DFT results

bare TiN(100), reaction Ru(tmm)(CO)3 → Ru(tmm)(CO)2* + CO* (Ru(tmm)(CO)3 = tricarbonyl(trimethylenemethane)ruthenium) at a full inhibitor layer of 1,2-ethanedithiol (bound by ethanedithiol → C2H5S2* + ½ H2; 3.4 per nm²), less one molecule per cell,, 1.78 nm² cell
functional: r²SCAN+rVV10
remark: not checked against measurements; from a constrained structure, not a true saddle; its electronic state is in doubt; the reference layer relaxed to a lower form; the top may be a constrained point on the way into the layer
E_TS relative to the separated reactants: 0.30 eV
activation energy from the adsorbed state: 1.20 eV
ΔE‡ shift of the TS level by the inhibitor (inhibited − uninhibited, best site on each): 1.07 eV

clean (0001) facet of Co, reaction [C3H9O3Si]* + MoCl5 → Cl* + [C3H9O3Si]MoCl4* at a full inhibitor layer of trimethoxy(propyl)silane (bound by Si(nPr)(OMe)3 → SiC6H15O3* + ½ H2; 1.4 per nm²), less one molecule per cell,, 1.47 nm² supercell
functional: optB88-vdW//r²SCAN+rVV10
remark: not checked against measurements; its electronic state is in doubt; other bonds change too
reaction energy from the separated reactants to the adsorbed products: -5.07 eV

clean (110) facet of Mo, reaction 2 SiC4H11O3* → Si2C4H13O6* + C4H9* at a full inhibitor layer of butyltrihydroxysilane (bound by Si(nBu)(OH)3 → SiC4H11O3* + ½ H2; 5.2 per nm²), 1.54 nm² supercell
functional: optB88-vdW//r²SCAN+rVV10
remark: r2SCAN+rVV10 missed its lab check on layers' densities and losses; the products may lie far above their lowest places
E_rxn, adsorbed final state: 2.13 eV

clean (0001) facet of Ru, reaction Rh(acac)3 → C15H20O6Rh* + H* (by C-H scission; Rh(acac)3 = tris(acetylacetonato)rhodium), 1.57 nm² supercell
functional: rev-vdW-DF2//r²SCAN+rVV10
remark: r2SCAN+rVV10 missed its lab check on barriers
E_TS relative to the separated reactants: -2.64 eV

amorphous HfO2 surface with an OH density of 6.7 nm⁻², reaction CoCp2 → Co(C5H5)* + C5H5* (CoCp2 = bis(cyclopentadienyl)cobalt), in-plane cell area 1.19 nm², pressure of the gas 10 Pa
functional: transition-state theory on optB88-vdW//r²SCAN+rVV10
remark: r2SCAN+rVV10 missed its lab check on sticking probabilities; a lower path may exist; a spin crossing wasn't calculated; a structure isn't fully relaxed; its electronic state is in doubt; one patch of a glass that a learned potential made; the path was followed in a higher electronic state; the product can fall back, so it assumes a further step that takes 1 s; the saddle covers only part of the step; with estimated vibrations
common logarithm of the net per-site reaction rate in s⁻¹ at 150 °C, competition from other reactions ignored: -21.6
common logarithm of the net per-site reaction rate in s⁻¹ at 250 °C, competition from other reactions ignored: -19.9
common logarithm of the net per-site reaction rate in s⁻¹ at 350 °C, competition from other reactions ignored: -18.9
common logarithm of the net per-site reaction rate in s⁻¹ at 450 °C, competition from other reactions ignored: -18.1

wurtzite CoO(0001) with 5.7 bridging OH per nm² (a model of cobalt's native oxide), reaction HfCl4 → HfCl4* (between the inhibitors) at a full inhibitor layer of butylphosphonic acid (bound by BuPO3H2 → PC4H10O3* + H*; 2.8 per nm²), 1.40 nm² cell
functional: HSE06-D3(BJ)//r²SCAN+rVV10
remark: not checked against measurements
reaction energy from the separated reactants to the adsorbed products: -2.26 eV

AlN(0001), with NH2 on three in four of the top Al atoms and NH3 on the rest, carrying the product of N-H* + MoO2Br2 → N-MoO2Br* + HBr, reaction MoO2Br* + H2 → MoHOBr(OH)*, 1.00 nm² cell, gas at 10 Pa
functional: transition-state theory on HSE06-D3(BJ)//r²SCAN+rVV10
remark: not checked against measurements; the adsorbed and transition states count from slightly different forms of the surface; the polar slab has an unscreened field; the precursor's own reaction is doubtful; the reference surface relaxed to a lower form; with estimated vibrations
log10 of the forward rate constant from the adsorbed state (s⁻¹) at 250 °C: -2.8

clean (111) facet of Cu, reaction Hf(OiPr)4 → Hf(OiPr)3* + OiPr* (Hf(OiPr)4 = tetraisopropoxohafnium) at a full inhibitor layer of acetic acid (bound by AcOH → C2H3O2* + ½ H2; 6.7 per nm²), 1.48 nm² supercell
functional: rev-vdW-DF2//r²SCAN+rVV10
remark: not checked against measurements; a product has no bond to the surface, and might desorb; a surface atom is drawn up, over an unknown barrier; the inhibitors move aside, over an unknown barrier
reaction energy from the separated reactants to the adsorbed products: 0.61 eV

amorphous SiO2 with 4.1 OH per nm², carrying the product of O-H* + Mo(MeCp)(CO)2(NO) → O-Mo(CO)2(NO)* + MeCpH, H2 adsorbed, 1.45 nm² supercell
functional: optB88-vdW//r²SCAN+rVV10
remark: not checked against measurements; one patch of a glass that a learned potential made; the slab has a lower form
adsorption energy of the intact molecule, negative when bound: -0.26 eV

β-Si3N4(0001) functionalized with Si-H (6.0 nm⁻²) and NH (6.0 nm⁻²), reaction N-H* + Ru(dmbd)(CO)3 → N-Ru(CO)3(dmbd·H)* (Ru(dmbd)(CO)3 = tricarbonyl(2,3-dimethylbutadiene)ruthenium), 1.50 nm² supercell
functional: ωB97M-V//r²SCAN+rVV10
remark: not checked against measurements
ΔE_rxn (separated reactants → adsorbed products, surface annealed): 0.38 eV

clean (110) facet of W, reaction Hf(NEtMe)4 → Hf(NEtMe)3* + NEtMe* (Hf(NEtMe)4 = tetrakis(ethylmethylamido)hafnium) at a full inhibitor layer of butanethiol (bound by BuSH → C4H9S* + ½ H2; 6.1 per nm²), 1.48 nm² supercell
functional: optB88-vdW//r²SCAN+rVV10
remark: not checked against measurements; a surface atom is drawn up, over an unknown barrier; from a constrained structure, not a true saddle
E_TS relative to the separated reactants: 9.70 eV
activation energy from the adsorbed state: 10.51 eV
ΔE‡ shift of the TS level by the inhibitor (inhibited − uninhibited, best site on each): 12.38 eV

Si(100)-(2×1) with one Si–OH and one Si–H per dimer and all Si–OH sites along the same edge of the row, reaction O-H* + Ru(tmm)(CO)3 → O-Ru(CO)3(tmm·H)* (Ru(tmm)(CO)3 = tricarbonyl(trimethylenemethane)ruthenium) at a full inhibitor layer of (dimethylamino)trimethylsilane (bound by SiMe3(NMe2) + H* → SiC3H9* + C2H7N; 3.4 per nm²), less one molecule per cell,, 1.18 nm² supercell
functional: optB88-vdW//r²SCAN+rVV10
remark: not checked against measurements
E_TS relative to the separated reactants: 0.64 eV
activation energy from the adsorbed state: 1.61 eV
ΔE‡ shift of the TS level by the inhibitor (inhibited − uninhibited, best site on each): 0.37 eV
reaction energy from the separated reactants to the adsorbed products: -0.10 eV

H-capped germanium (100)-(2×1) surface, one H on each atom of the dimers, reaction MoF6 → MoF5* + F*, in-plane cell area 1.28 nm², pressure of the gas 10 Pa
functional: transition-state theory on optB88-vdW//r²SCAN+rVV10
remark: r2SCAN+rVV10 missed its lab check on sticking probabilities; a structure isn't fully relaxed; an electron probably moves on adsorption; its electronic state is in doubt; the product can fall back, so it assumes a further step that takes 1 s; with estimated vibrations
common logarithm of the net per-site reaction rate in s⁻¹ at 150 °C, competition from other reactions ignored: -22.8
common logarithm of the net per-site reaction rate in s⁻¹ at 250 °C, competition from other reactions ignored: -20.8
common logarithm of the net per-site reaction rate in s⁻¹ at 350 °C, competition from other reactions ignored: -19.4
common logarithm of the net per-site reaction rate in s⁻¹ at 450 °C, competition from other reactions ignored: -18.4

GaN(0001), with OH on three in four of the top Ga atoms and H2O on the rest, reaction O-H* + MoO2Cl2 → O-MoO2Cl* + HCl, 1.05 nm² cell
functional: ωB97M-V//r²SCAN+rVV10
remark: r2SCAN+rVV10 missed its lab check on barriers; a lower path may exist; includes a rearrangement of the surface; other bonds change too; the polar slab has an unscreened field; the slab has a lower form
activation energy from the adsorbed state: 1.24 eV

amorphous MoO3 with 4.1 OH per nm² (a model of molybdenum's native oxide), reaction O-[C4H12NSi]* + MoCl5 → O-MoCl4* + [C4H12NSi]Cl at a full inhibitor layer of bis(dimethylamino)dimethylsilane (bound by SiMe2(NMe2)2 + H* → SiC4H12N* + C2H7N; 2.0 per nm²), less one molecule per cell,, 1.46 nm² cell, gas at 10 Pa
functional: transition-state theory on rev-vdW-DF2//r²SCAN+rVV10
remark: not checked against measurements; an unconfirmed saddle; one patch of a glass that a learned potential made; with estimated vibrations
log10 of the forward rate constant from the adsorbed state (s⁻¹) at 400 °C: 0.8

clean NiAl(110), reaction Hf(NEtMe)4 → C12H31HfN4* + H* (by C-H scission; Hf(NEtMe)4 = tetrakis(ethylmethylamido)hafnium), 0.92 nm² supercell
functional: r²SCAN+rVV10
remark: crowded by its periodic images
d_TS(C–H) of the bond cleaved in the reaction: 1.67 angstrom
lower bound on the imaginary frequency along the reaction coordinate at the transition state: 325 1/cm
ZPE(TS) − ZPE(separated reactants): -0.09 eV